DFT results

ωB97M-V//ωB97X-D3(BJ) gives the gas-phase dissociation PGMEA⁺ (rearranged) → CH3OCH2CHCH3⁺ (rearranged) + OAc (parent molecule: 1-methoxy-2-propyl acetate) (remark: not checked against measurements) a dissociation energy at 0 K of 1.47 eV. ωB97M-V//ωB97X-D3(BJ) predicts that Br atom loss from gas-phase MoClBr2⁻ to give MoClBr⁻ (remark: not checked against measurements) has a dissociation energy at 0 K of 3.43 eV. ωB97M-V//ωB97X-D3(BJ) gives loss of PF3 from gas-phase RuH(PF3)2⁺ to form RuH(PF3)⁺ (remark: not checked against measurements) a dissociation energy at 0 K of 2.14 eV. ωB97M-V//ωB97X-D3(BJ) predicts that the Cl⁻ + NbOCl dissociation channel of isolated NbOCl2⁻ (remark: not checked against measurements; a ground state's spin is unsure) has a dissociation energy at 0 K of 3.39 eV. ωB97M-V//ωB97X-D3(BJ) gives the gas-phase dissociation InMe(SH)⁺ → InMe + SH⁺ (remark: not checked against measurements) a dissociation energy at 0 K of 5.70 eV. ωB97M-V//ωB97X-D3(BJ) predicts that the gas-phase reaction TiCl2(OH)⁻ → TiCl2 + OH⁻ (remark: not checked against measurements; a structure keeps a stray imaginary mode) has a dissociation energy at 0 K of 4.61 eV. ωB97M-V//ωB97X-D3(BJ) gives the gas-phase dissociation ZrCl3(acac)⁻ → ZrCl2(acac) + Cl⁻ (acac: acetylacetonato) (remark: not checked against measurements) a dissociation energy at 0 K of 2.42 eV. ωB97M-V//ωB97X-D3(BJ) predicts that the gas-phase dissociation SiFCl2Br⁻ → SiCl2Br⁻ + F (remark: not checked against measurements) has a dissociation energy at 0 K of 4.26 eV. ωB97M-V//ωB97X-D3(BJ) predicts that the MoOS + S⁺ dissociation channel of the isolated, rearranged MoOS2⁺ ion (remark: not checked against measurements; unsure, as CCSD(T) disagrees; spin-contaminated) has a dissociation energy at 0 K of 6.23 eV. ωB97M-V//ωB97X-D3(BJ) predicts that the gas-phase dissociation Mo(O)EtCl⁺ → Mo(O)Et⁺ (rearranged) + Cl (remark: not checked against measurements; a ground state's spin is unsure) has a dissociation energy at 0 K of 4.13 eV. ωB97M-V//ωB97X-D3(BJ) predicts that the gas-phase dissociation Co(NMe2)⁻ → Co⁻ + NMe2 (remark: not checked against measurements) has a dissociation energy at 0 K of 2.33 eV. ωB97M-V//ωB97X-D3(BJ) predicts that S atom loss from gas-phase MoSCl2⁻ to give MoCl2⁻ (remark: not checked against measurements) has a dissociation energy at 0 K of 4.63 eV.